DFT results

Formula	Space group	System	Method	Remark	Result
amorphous SiO2 with 4.1 OH groups/nm²	-	C atom (in a molecule with no bond to the surface; bonded to 2 H and 2 C) of intact adsorbed (2,4-dimethylpentadienyl)(ethylcyclopentadienyl)ruthenium, surface coverage 0.69 nm⁻²	HSE06 ΔSCF on r2SCAN+rVV10 geometries	its lab check passed, but had no case like this; one small patch, and a learned potential made the glass; the surface is metastable, as it has a lower form	C 1s core-electron binding energy (CEBE) from the adsorbate-free substrate's vacuum level on a scale anchored to one measured line 290.19 eV
gaseous InBr2I	-	name: dibromoiodoindium	ωB97X-D3(BJ)	-	In–Br distance (center to ligand) 2.424 Å; d(In–I) 2.584 Å; angle between two In–Br bonds 118 °; θ(Br–In–I) 121 °
amorphous InGaZnO4 with 6.9 OH per nm²	-	Al atom (bonded to O and 2 C, and to O of the surface) of intact adsorbed AlMe2(OiPr), coverage 0.86 per nm²	HSE06 ΔSCF on r2SCAN+rVV10 geometries	its lab check passed, but had no case like this; one small patch, and a learned potential made the glass; the surface is metastable, as it has a lower form; its calibration, in a metal, may not carry over; a bond of the surface opens	Al 2p3/2 core-electron binding energy (CEBE) from the adsorbate-free substrate's vacuum level on a scale anchored to one measured line 77.64 eV
HfO2(-111) (monoclinic, hydroxylated, terminal OH 2.3/nm², bridging OH 2.3/nm²)	-	band of the O-H stretch of weakly hydrogen-bonded OH bonded to two Hf (one mode per cell) at the reacting site after the step OH* + aniline → NHPh* + H2O, cell covering 1.3 square nanometres	rev-vdW-DF2	the product may have lower forms	d_avg of the bonds involved in the stretching mode 0.987 Å
a 5-atom Ru cluster on bare TiN(111), ending in Ti	-	unreacted with the surface	RPBE	the same calculation in r2SCAN+rVV10 missed its lab check; a much lower form may have been missed; a larger cell may hold a lower, longer shape; the slab's magnetism may be an artefact; the heaped form may be barely stable, or a saddle	energy of the heaped or upright form less the flat-lying form 4.90 eV
PtSi	Pnma	randomly placed interstitial O atoms, 6.0 per 100 lattice sites	PBEsol	the perfect host distorts too; many defects may have changed form on relaxing	theoretical density 12.0 g/cm³; volume dilatation referred to a perfect lattice of as many sites (uncertain by no less than 0.5 percentage points) 4.6 %
diffusion of the Ti vacancy along the coincidence interface of C54 TiSi2(001) with bcc Ta(110)	-	matched at 6:15 surface cells, rotated by 10.7°, Ta strained by 1.6% and 0.2%, with a the shortest axis and c the longest	RPBE	the same calculation in r2SCAN missed its lab check; an idealized interface	point-defect segregation energy from bulk TiSi2 (negative if exothermic) -2.16 eV
monoclinic Al7BN8	Cm	hafnium substituting for aluminum (Hf_{Al}), ordered alloy, Wyckoff position 4b coordinated by 4 N atoms at 1.90 Å on average, using elemental reservoirs	rev-vdW-DF2 with HSE06 band edges	a lower state may be missing; not checked against measurements	midgap formation energy 0.71 eV; favoured charge state with the Fermi energy at the middle of the band gap 1 e